Simulation summary

At the vdW-DF3-opt2 level, As2O3 (P6/mmm) shows a net magnetization of 0.00 Bohr magnetons per atom.
At the r2SCAN level, NbI2 (F-43m) shows a net magnetization of 0.00 Bohr magnetons per atom.
According to PBE, BaAu (P63/mmc) has a net magnetization of 0.00 Bohr magnetons per atom.
According to r2SCAN, tetragonal ScSi (I41/amd) has a net magnetization of 0.00 Bohr magnetons per atom.
At the r2SCAN level, trigonal CuNaS2Zn (P3m1) shows a net magnetization of 0.00 Bohr magnetons per atom.
At the r2SCAN level, orthorhombic AsNi3Si5 (Imm2) shows a net magnetization of 0.00 Bohr magnetons per atom.
According to r2SCAN, trigonal AsNiSi3 (P3m1) has a net magnetization of 0.00 Bohr magnetons per atom.
According to r2SCAN+rVV10, CsZr4N5 (R-3m) has a net magnetization of 0.00 Bohr magnetons per atom.
At the r2SCAN level, Na3SnSbO6 (P1) shows a net magnetization of 0.00 Bohr magnetons per atom.
At the r2SCAN level, Co2Ni3Al4 (C2/m) shows a net magnetization of 0.38 Bohr magnetons per atom.
At the HSE06+D3 level, trigonal BaC4Cs2Mg2O12 (P-3m1) shows a net magnetization of 0.00 Bohr magnetons per atom.
According to r2SCAN, RaBaO2 (R-3m) has a net magnetization of 0.00 Bohr magnetons per atom.
According to r2SCAN+rVV10, tetragonal Ba2ClInO3 (P4/nmm) has a net magnetization of 0.00 Bohr magnetons per atom.
At the r2SCAN level, orthorhombic BiF6PbRb (Imm2) shows a net magnetization of 0.00 Bohr magnetons per atom.
According to r2SCAN, tetragonal O4PaSm (P4/mmm) (remark: 4f moments left out) has a net magnetization of 0.00 Bohr magnetons per atom.
At the r2SCAN+rVV10 level, rhombohedral GeILa (R-3m) shows a net magnetization of 0.00 Bohr magnetons per atom.
According to r2SCAN, monoclinic O6PaSr2Y (P21/c) has a net magnetization of 0.00 Bohr magnetons per atom.
At the vdW-DF3-opt2 level, rhombohedral Bi2HgTe4 (R-3m) shows a net magnetization of 0.00 Bohr magnetons per atom.
According to r2SCAN, tetragonal CuSb2Tm (P4/nmm) (remark: 4f moments left out) has a net magnetization of 0.00 Bohr magnetons per atom.
According to HSE06, InAlS3 (C2/m) has a net magnetization of 0.00 Bohr magnetons per atom.
At the optB86b-vdW level, Td-IrTaTe4 shows a net magnetization of 0.00 Bohr magnetons per atom.
According to r2SCAN, ThRh2B2C (I4/mmm) has a net magnetization of 0.00 Bohr magnetons per atom.
According to r2SCAN, orthorhombic Al2RhY (Cmcm) has a net magnetization of 0.00 Bohr magnetons per atom.
According to r2SCAN, orthorhombic BiErGeO5 (Pbca) (remark: 4f moments left out) has a net magnetization of 0.00 Bohr magnetons per atom.
At the r2SCAN level, C15 CaNi2 (Fd-3m) shows a net magnetization of 0.13 Bohr magnetons per atom.
At the r2SCAN level, monoclinic GaNiSc3 (C2/m) shows a net magnetization of 0.15 Bohr magnetons per atom.
At the r2SCAN level, Sr2MnIrSi2 (P-4m2) (remark: the magnetic order is undecided) shows a net magnetization of 0.47 Bohr magnetons per atom.
At the r2SCAN level, orthorhombic Cu4LaNi (Cmmm) shows a net magnetization of 0.00 Bohr magnetons per atom.
At the r2SCAN+rVV10 level, Ca2HgN2 (I4/mmm) shows a net magnetization of 0.00 Bohr magnetons per atom.
At the r2SCAN level, D019 Mg3Y shows a net magnetization of 0.00 Bohr magnetons per atom.
According to r2SCAN+rVV10, Tl2Pb3Cl12 (P-3) has a net magnetization of 0.00 Bohr magnetons per atom.
According to r2SCAN, cubic PaPd2Sn (Fm-3m) has a net magnetization of 0.18 Bohr magnetons per atom.